Simulation summary

With PBE0-D3(BJ)//ωB97X-D3(BJ), we obtain for the gas-phase dissociation ZrEtCl3 → ZrCl3 + C2H5 (remark: not checked against measurements) an energy required to break the bond at T = 0 K of 2.75 eV.
With HISS + one-dimensional multiphonon theory with HSE06 coupling, we obtain for Ga-site Rh (Rh(Ga)) in IGZO (P2/m) (ordered cations, spin moment of 2 μB in the 0 charge state and 1 μB in the -1 charge state) (remark: other routes probably dominate; such values missed their lab check badly, and real capture can be far faster) an electron capture cross-section σ_n at 300 K via direct multiphonon emission, defect charge q = 0 before capture of 5.8e-18 cm².
With r2SCAN+rVV10, we obtain for adsorbed W(CO)6 on clean CoSi2(111) with a Si–Co–Si triple layer as the outermost layer (molecular adsorption, coverage 0.91 nm⁻²) (remark: partly dissociated, with a bond stretched by over 18%; at best metastable, as a reacted form is lower in r2SCAN+rVV10) a shortest bond from adsorbate W to surface Si of 2.60 Å, a shortest bond from adsorbate C to surface Si of 1.97 Å, a shortest bond from adsorbate C to surface Co of 1.81 Å, a shortest bond from adsorbate O to surface Si of 1.75 Å, a largest adsorption-induced change in W-C bond length of 0.470 Å and a largest adsorption-induced change in C-O bond length of 0.247 Å.
Calculations on an interstitial N atom (N(i)) in tetragonal lead titanate (P4mm) with DD-RSH-CAM (remark: this charge state isn't settled) yield a nearest-neighbour N–O distance, charge state +3 of 1.23 Å, a nearest-neighbour N–O distance, charge state 0 of 1.32 Å, a nearest-neighbour N–O distance, charge state -1 of 1.42 Å and a nearest-neighbour N–Ti distance, charge state -3 of 1.87 Å.
Calculations on an H atom (of a hydroxyl; nearest O at 0.970 and 2.25 Å; its O has Zn at 1.98 Å (which has 4 O), In at 2.13 Å (5 O)) at an O vacancy holding two H (charge +2; as one H on metal and a hydroxyl; the missing O was bonded to 1 Ga and 3 Zn; nearest metals Ga at 1.8 Å, Zn at 2.1 Å, Zn at 2.3 Å, Zn at 2.8 Å and Zn at 3.3 Å) in amorphous In-Ga-Zn oxide (In:Ga:Zn = 1:3:6) with LAK on r2SCAN geometries (remark: such values missed their lab check, which had only other elements; a learned potential made the glass; the structure isn't a minimum in HSE06) yield a nuclear quadrupole coupling constant C_Q of ²H of 0.286 MHz and an asymmetry parameter of the nuclear quadrupole interaction of 0.09.
Calculations on one Kr atom in amorphous SiO2 with transition-state theory on rev-vdW-DF2 on r2SCAN+rVV10 geometries (remark: not checked against measurements; a learned potential made the glass; uncertain by an order of magnitude or more) yield a dilute-gas permeability at 200 °C (log10 of the value in mol/(m s Pa), median of 5 cells) of -33.0, a dilute-gas permeability at 400 °C (log10 of the value in mol/(m s Pa), median of 5 cells) of -27.5 and a dilute-gas permeability at 900 °C (log10 of the value in mol/(m s Pa), median of 5 cells) of -21.8.
With r2SCAN+rVV10 + SOC, we obtain for substitutional defect Br_Se in an unsupported 2H-WSe2 sheet one monolayer thick (remark: such values missed their lab check) a trap level E_t − E_v (+1/0) of 0.87 eV, a trap depth E_c − E_t (+1/0) of 0.54 eV, a (+1/0) transition level referenced to vacuum of -4.21 eV, a trap level E_t − E_v (0/-1) of 1.49 eV, a trap depth E_c − E_t (0/-1) of -0.08 eV and a (0/-1) transition level referenced to vacuum of -3.60 eV.
Calculations on a vacant Zn site complexed with Zn-site Ga (Va(Zn)–Ga(Zn)) in zincite (zinc oxide) (charge 0, spin 1/2, about C1 symmetry, nucleus: O with 3 Zn at 2.00 to 2.01 Å, with the most spin) with HSE06 hybrid DFT yield a ¹⁷O HFC principal value A_ii (lowest in magnitude) of 70.2 MHz, a ¹⁷O HFC principal value A_ii (second largest in magnitude) of 70.3 MHz, a ¹⁷O A-tensor eigenvalue of largest magnitude of -307 MHz and an A_iso^core(¹⁷O) of 108 MHz.
Calculations on the band of the bend of SiH bonded to three Si (6 modes per cell) at the reacting site before the step Cl* + H* → HCl(g) (at two bonded surface atoms (Si-Cl and Si-H)) on otherwise H-covered Si(110) (1.3 nm² cell) with DFT (PBEsol) (remark: not checked against measurements; rough, from few k-points) yield an infrared intensity per cell, sum of the two in-plane polarizations of 1400 km/mol.
Calculations on SiH3* → SiH2* + H* on the Si-terminated NbSi2(10-12) surface with optB88-vdW//rev-vdW-DF2 (remark: not checked against measurements) yield a reaction energy with each species adsorbed separately of -0.23 eV.
Calculations on the reaction Rh(CO)(N2)(g) → Rh(N2)(g) + CO(g) with PBE0-D3(BJ)//ωB97X-D3(BJ) (remark: not checked against measurements) yield an energy required to break the bond at T = 0 K of 2.19 eV.
Calculations on an O atom (bonded to 2 In and 1 Ga; 3.36 Å from the defect) at interstitial H (charge -1; as H on metal; nearest metals In at 2.0 Å, Ga at 2.1 Å, In at 2.2 Å, Ga at 2.6 Å and Ga at 3.0 Å) in amorphous In-Ga-Zn oxide (In:Ga:Zn = 2:2:1) with r2SCAN meta-GGA (remark: not checked against measurements; a learned potential made the glass; usually not the lowest form at this charge; without the cell's charged background, about 0.2 eV higher per unit of positive charge; with the core hole its sign may differ) yield an initial-state O 1s core-level shift (CLS) from the mean O binding energy in the defect-free film of -0.08 eV and an initial-state contribution to the O 1s binding energy shift, referenced to the same atom with no defect present of 0.03 eV.
With scalar-relativistic r2SCAN, we obtain for the Cd + I system (two neutral atoms in free space) (lowest-energy state found, zero impact parameter, as a function of c.m. collision energy) (remark: not checked against measurements) a r_min(E = 1000 eV) of 0.731 Å and a r_min(E = 3000 eV) of 0.527 Å.
Calculations on interstitial O in a stack with an a-SiO2 dielectric, TiN(001) top and bottom electrodes and 1.7 extra O per nm² (1.8 Å from the outermost electrode layer at interface 2, areal density 8.6×10¹³ cm⁻²) with LAK (remark: one site in one model; not checked against measurements) yield a defect formation energy, E_F set by the metal electrode, μ from the total energy of the O2 molecule of -4.32 eV.
With RPBE on r2SCAN geometries, we obtain for Pt_Al at the (110) APB in nickel monoaluminide (Pm-3m) (1/2[1-11] shift, after a sideways translation away from the ideal geometry) (remark: not checked against measurements; the reference site may not be converged) an E_seg at the site nearest the fault plane, negative for binding of -0.272 eV.
With LAK + Boltzmann transport with a constant relaxation time, we obtain for vulcanite copper monotelluride (Pmmn) (r2SCAN-optimized geometry with lattice parameters a < b < c) (remark: the same calculation in r2SCAN missed its lab check on Hall coefficients for a constant mean free path; without dispersion, so weakly bound layers or chains may lie too far apart; the lattice has imaginary phonons at 295 K in one or more functionals; so anisotropic that a polycrystal's value can lie far from the mean; numerically unsure, as it hardly conducts in one direction) an ordinary R_H at 295 K (H ∥ a, low-field limit, negative if electron-like) of -2.85 ×10⁻¹⁰ m³/C, an ordinary Hall coefficient R_0 at 295 K in a weak field parallel to b (negative for electron-like carriers) of -3.66 ×10⁻¹⁰ m³/C, a 295 K low-field ordinary Hall coefficient (B along c, electrons negative, holes positive) of 1.21 ×10⁻¹⁰ m³/C and a directional mean of the ordinary Hall coefficient for ω_cτ ≪ 1 at 295 K (R_H < 0 for electrons) of -1.76 ×10⁻¹⁰ m³/C.